Calculations on vacant O site in amorphous In–Ga–Zn oxide (In:Ga:Zn = 2:1:3) (162-atom model no. 7, E_F = E_CBM, chemical potential from ½O2) with DD-PBE0 (remark: a learned potential made the glass; not checked against measurements) yield an E_form,min + E_mig (long-range), charge +2 of 4.36 eV.
Calculations on gaseous GaMeF2 (name: difluoro(methyl)gallium) with ωB97M-V//ωB97X-D3(BJ) yield a cation relaxation energy (E_relaxed − E_neutral geometry) of -1.06 eV.
With hybrid DFT (HSE06), we obtain for an As-vacancy defect near the Al2O3–In0.5Ga0.5As(001) (cation-terminated) interface (Al2O3 on the lower cation-terminated (001) side of In0.5Ga0.5As, interface 2, site 4.8 Å into the In0.5Ga0.5As with a coordination shell of 2 Ga and 2 In) (remark: one site in one model; one charge is only metastable; the defect moves or rebonds away from this site; not converged with the cell's size; this method missed its lab check; includes rebonding) a configuration-coordinate difference ΔQ between the -1 and -3 charge states of 19.0 amu^½ Å.
With r²SCAN + T-matrix, we obtain for Ru on Si's site in 4H-SiC [P63mc] (4H polytype, hexagonal (h) Si site, neutral) (remark: not checked against measurements) a phonon-scattering resonance frequency f_res of 4.4 THz.
Calculations on gaseous ZrCl3(O2CH)⁺ (doublet, cation of: trichloro(formato)zirconium) with ωB97X-D3(BJ) yield an energy of zero-point vibrations of 0.755 eV, a lowest normal-mode frequency (harmonic) of 43 cm⁻¹ and a highest harmonic vibrational frequency of 3167 cm⁻¹.
Calculations on interstitial O in amorphous In-Zn oxide (In:Zn = 1:2) (at a site where it rests at charge 0 as a peroxide ion, with O bonded to Zn at 1.97 Å, Zn at 2.08 Å, and O bonded to In at 2.13 Å, In at 2.23 Å, Zn at 2.42 Å) with hybrid DFT (HSE06) (remark: a learned potential made the glass; not checked against measurements, and a related check on crystals missed; one site in one model) yield a (2−/0) transition level above the valence band of 1.66 eV.
Calculations on the H-transfer step from adsorbed BH2I to the Mo(321) surface, BH2I* → BHI* + H* with r²SCAN+rVV10//rev-vdW-DF2 (remark: the same calculation in rev-vdW-DF2 missed its lab check) yield an E_TS − E_IS, with the adsorbed reactant as initial state of 0.66 eV and an E_a,app (from the gas-phase reactant) of -2.98 eV.
With HSE06 on r²SCAN geometries, we obtain for an O atom (bonded to 2 In, 1 Ga and 1 Zn; 3.74 Å from the defect) at interstitial H (charge -1; as H on metal; nearest metals In at 1.9 Å, Zn at 2.0 Å, In at 2.0 Å, Ga at 3.2 Å and In at 3.5 Å) in amorphous In-Ga-Zn oxide (In:Ga:Zn = 4:1:1) (remark: such values missed their lab check; a learned potential made the glass; usually not the lowest form at this charge) a ¹⁷O quadrupole coupling C_Q (eQV_zz/h) of 2.64 MHz.
With scalar-relativistic LDA, we obtain for an isolated neutral Ti–Hg atom pair (lowest electronic state found, head-on collision, vs. center-of-mass energy) (remark: not checked against measurements) a classical turning point at 1 eV of 2.076 angstrom, a classical turning point at 3 eV of 1.919 angstrom, a classical turning point at 10 eV of 1.673 angstrom, a classical turning point at 30 eV of 1.409 angstrom, a classical turning point at 100 eV of 1.117 angstrom and a classical turning point at 300 eV of 0.873 angstrom.
Calculations on the capture of a free electron by vapor-phase HfCl4(CO) with dissociation to HfCl4⁻ + CO with r²SCAN-D4//ωB97X-D3(BJ) (remark: not checked against measurements) yield a thermochemical reaction threshold ΔE(0 K) of -0.84 eV.
With r²SCAN-D4//ωB97X-D3(BJ), we obtain for the removal of OH from gaseous TaCl(OH) to leave TaCl (remark: not checked against measurements; includes a large, rough spin-orbit shift; a ground state's spin is unsure) a bond dissociation energy D_0 of 5.87 eV.
Calculations on the H-transfer step from adsorbed SiH(CH3)2 to the Ni(111) surface, SiH(CH3)2* → Si(CH3)2* + H* with RPBE//rev-vdW-DF2 (remark: not checked against measurements) yield a reaction energy with each species adsorbed separately of -0.20 eV.
With RPBE//PBE0-D3(BJ), we obtain for the gas-phase reaction SiCl3OCH(CH2N(CH3)2)(CH3) → CH3CHCHN(CH3)CH3 + SiCl3OH (remark: the same calculation in ωB97M-V missed its lab check on main-group barriers) an Eyring activation enthalpy at 298 K (single step) of 172.3 kJ/mol.
Calculations on the reaction Ru(C6H6)(chd) → C12H13Ru* + H* (by C-H scission; Ru(C6H6)(chd) = (benzene)(1,3-cyclohexadiene)ruthenium) at a full inhibitor layer of acetylacetone (enol) (bound by Hacac → C5H7O2* + ½ H2; 2.5 per nm²), less one molecule per cell, on bare Ru(0001) (1.57 nm² cell, gas at 10 Pa) with transition-state theory on r²SCAN+rVV10 (remark: not checked against measurements; a spectator ligand has slipped on or left its metal; with estimated vibrations) yield an E_a(from adsorbed state, 250 °C) in the Arrhenius rate law of 0.81 eV, a log10 of the pre-exponential factor for the reaction from the adsorbed state in s⁻¹ at 250 °C of 12.9, a log10(k/s⁻¹) from the adsorbed state at 250 °C of 5.1, a decadic logarithm of the reverse reaction rate constant, k in s⁻¹, at 250 °C of 7.2 and a log10 of the reactive uptake coefficient at 250 °C of -4.4.
With rev-vdW-DF2, we obtain for the band of the scissor of NH2 bonded to Si (3 modes per cell) at the reacting site before the step N-H* + HfCp(NMe2)3 → N-Hf(C5H5)(NMe2)2* + HNMe2 on β-Si3N4(0001) with surface densities of 6.0 nm⁻² for NH2 and 6.0 nm⁻² for NH (cell area 1.5 nm²) (remark: such values missed their lab check in r2SCAN+rVV10) a mean harmonic wavenumber weighted by IR intensity of 1480 cm⁻¹.
With r²SCAN on HSE06 geometries, we obtain for interstitial C in monoclinic HfO2 [P21/c] (charge +3, spin 1/2, about C1 symmetry, nucleus: Hf with 7 O at 2.03 to 2.23 Å and 1 C at 2.62 Å, 2.62 Å from the atom with the most spin) (remark: this charge is never the stable one; the isotropic part lacks core polarization) an A_iso(¹⁷⁷Hf) of 13.4 MHz and a ¹⁷⁷Hf dipolar HFC A_dip (A∥ = A_iso + 2A_dip) of -0.56 MHz.
With LAK on r²SCAN geometries, we obtain for SnO2 (P42/mnm) with Nb on 6.25% of the Sn sites (1.7×10²¹ cm⁻³) (periodic array of neutral dopants, at the undoped r2SCAN lattice, no spin-orbit coupling) (remark: the same calculation in HSE06 missed its lab check; dopant states pin the Fermi level, so the carrier count is an estimate) a calculated doping-induced band gap change between the host-like band edges of 0.220 eV.
With CCSD(T)//PBE0-D3(BJ), we obtain for the gas-phase reaction TiMe(OMe)3 → TiMe(OMe)2 + OMe (remark: not checked against measurements) a bond-breaking enthalpy at 298 K of 433.6 kJ/mol.
With r²SCAN+rVV10//rev-vdW-DF2, we obtain for the reaction Ni(iPr-amd)2* → Ni(CH3CH(CH3)NC(CH2)NCH(CH3)CH3)(iPr-amd)* + H* on Ni/Si-terminated NiSi(111) precovered with 2.6 H per nm² (1.54 nm² cell, iPr-amd: N,N'-diisopropylacetamidinate) (remark: the same calculation in rev-vdW-DF2 missed its lab check on clean surfaces' barriers; the surface itself rearranges; the layer rearranges into a higher form than its reference, and a lower one may exist) an E_TS − E_IS, with the adsorbed reactant as initial state of 1.09 eV.
Calculations on the ligand transfer F* + HCl → Cl* + HF, which hands Cl to a top Hf atom (originally bonded to 6 F) on amorphous HfF4 (1.39 nm² surface cell) with r²SCAN+rVV10 (remark: one site of one small amorphous model) yield a Bader charge of the reacting F atom in the activated complex of -0.69 e, a Bader charge of the reacting Hf atom in the activated complex of 2.87 e, a Bader charge of the reacting H atom in the activated complex of 0.52 e and a Bader charge of the reacting Cl atom in the activated complex of -0.48 e.
Calculations on an O atom (neighbours Ga at 1.88 Å (which has 4 O), Ga at 1.92 Å (5 O), Zn at 2.21 Å (5 O), In at 2.31 Å (5 O); 2.72 Å from the defect) at an O vacancy holding two H (charge +1; as H2; the missing O was bonded to 2 In, 1 Ga and 1 Zn; nearest metals Zn at 2.3 Å, In at 2.3 Å, In at 2.5 Å, Ga at 2.5 Å and In at 3.3 Å) in amorphous multicomponent oxide with In, Ga and Zn cations in a mole ratio of 1:2:1 with DFT (r2SCAN) (remark: a learned potential made the glass; this form is never the stable one in HSE06) yield a N_s↑ − N_s↓ in the atom's PAW sphere of 0.007 electrons and a p-orbital spin population in the atom's PAW sphere of 0.044 electrons.
With r²SCAN+rVV10 on rescaled PBEsol geometries, we obtain for the cubic Pt (1 1 1) surface [No. 225] (unreconstructed surface) (remark: not checked against measurements) a surface energy of 2.0 J/m2. In the lab, Pt (Fm-3m) shows a mean surface energy of 2.28 J/m² (at the melting point).
With ωB97M-V//ωB97X-D3(BJ), we obtain for gaseous Al(PH3) (name: (phosphine)aluminium) a cation relaxation energy (E_relaxed − E_neutral geometry) of -0.21 eV and a ΔE_relax (anion, neutral geometry → anion geometry) of -0.11 eV.
Calculations on substitutional Bi on the Mo site in freestanding 2H-MoS2 monolayer with hybrid DFT (HSE06) (remark: such sites, shapes and spins missed their lab check) yield a shortest Bi–S bond length, charge state +1 of 2.64 angstrom, a Bader charge of Bi for the defect in charge state +1 of 1.33 e, a total spin moment, charge state 0 of 1 Bohr magnetons, a shortest Bi–S bond length, charge state 0 of 2.62 angstrom, a Bader charge of Bi for the defect in charge state 0 of 1.34 e and a total spin moment, charge state -1 of 0.0 Bohr magnetons.